We ran PBEsol on ScInGa₂Al₄O₁₂ in P1 and found that its enthalpy of mixing ΔH_mix from the Cm end members InGaAl₂O₆ and ScGaAl₂O₆ is 2.002 meV per atom.